Calculated properties

According to r2SCAN, Au4AgGe (Amm2, orthorhombic) has a D(EF) of 0.27 per eV per atom.
According to r2SCAN, Ni13Gd3B2 (P6/mmm, hexagonal) has a D(EF) of 0.54 per eV per atom.
According to r2SCAN, LiMgPd2Al2 (P-3m1) has a D(EF) of 0.24 per eV per atom.
According to r2SCAN, RuAgZn2 (P4/mmm) has a D(EF) of 0.35 per eV per atom.
According to r2SCAN, ULaS3 (Pnma, orthorhombic) has a D(EF) of 0.16 per eV per atom.
According to r2SCAN, GaCu4Sr2Ge3 (P-4m2, tetragonal) has a D(EF) of 0.40 per eV per atom.
At the r2SCAN level, Ti4PdC2 (Cmcm) shows a D(EF) of 0.51 per eV per atom.
According to r2SCAN, RuNbCa (P4/nmm, tetragonal) has a D(EF) of 0.80 per eV per atom.
At the r2SCAN+rVV10 level, RaCuS3 (P21) shows a D(EF) of 0.58 per eV per atom.
According to r2SCAN, In3ZnTi6 (P2_1/m, monoclinic) has a D(EF) of 0.43 per eV per atom.
At the r2SCAN level, SnRhSr (C2/m, monoclinic) shows a D(EF) of 0.41 per eV per atom.
At the r2SCAN level, C15 Fe2Gd (Fd-3m, cubic) shows a D(EF) of 0.85 per eV per atom.
According to r2SCAN, Mg3Zn2 (Immm) has a D(EF) of 0.27 per eV per atom.
At the r2SCAN level, CuUAsN (P4/nmm, tetragonal) shows a D(EF) of 0.39 per eV per atom.
According to r2SCAN, Pd2MgCa6 (Immm, orthorhombic) has a D(EF) of 0.67 per eV per atom.
According to r2SCAN, Ti2CBi (R-3m) has a D(EF) of 0.69 per eV per atom.
At the r2SCAN+rVV10 level, Ga2AuCuTe4 (I-42m, tetragonal) shows a D(EF) of 0.013 per eV per atom.
According to r2SCAN, Mg6Co16Si7 (Fm-3m) has a D(EF) of 0.62 per eV per atom.
According to r2SCAN, InAu2Ca2 (P4/mbm, tetragonal) has a D(EF) of 0.54 per eV per atom.
According to r2SCAN, CuTa4B (P4/mcc, tetragonal) has a D(EF) of 0.53 per eV per atom.
At the r2SCAN+rVV10 level, Zn2Au2Sr3Sb4 (P-3m1, trigonal) shows a D(EF) of 0.033 per eV per atom.
According to r2SCAN, Cu4Ni2Sr (I4/mmm, tetragonal) has a D(EF) of 0.54 per eV per atom.
At the r2SCAN level, quaternary Heusler GaCoFeMn shows a D(EF) of 0.44 per eV per atom.
At the r2SCAN level, Fe2ScCaSi2C (Cm, monoclinic) shows a D(EF) of 0.34 per eV per atom.
At the r2SCAN level, Co2LaCa (Amm2, orthorhombic) shows a D(EF) of 0.47 per eV per atom.
At the r2SCAN level, Ga16Rh7Ti6 (Fm-3m, cubic) shows a D(EF) of 0.48 per eV per atom.
According to r2SCAN, Pd2Ti3Zr (P4mm, tetragonal) has a D(EF) of 0.73 per eV per atom.
According to r2SCAN+rVV10, BiY6Se5 (C2/m, monoclinic) has a D(EF) of 0.42 per eV per atom.
At the r2SCAN level, Al2Au2U (P4/nmm, tetragonal) shows a D(EF) of 0.62 per eV per atom.
At the r2SCAN level, Mo6TaHf (Amm2, orthorhombic) shows a D(EF) of 0.53 per eV per atom.
At the r2SCAN level, Ir3RhTi4 (I4/mmm, tetragonal) shows a D(EF) of 0.98 per eV per atom.
According to r2SCAN, CsCl-type TcV has a D(EF) of 0.32 per eV per atom.